Computed values

Within PBEsol+D3(BJ), triclinic Bi$_4$SSb$_4$SeTe$_{10}$ (No. 1) is found to have an energy of mixing from Bi2Sb2SeTe5 and Bi2Sb2STe5 in the Cm structure of 0.013 meV/atom.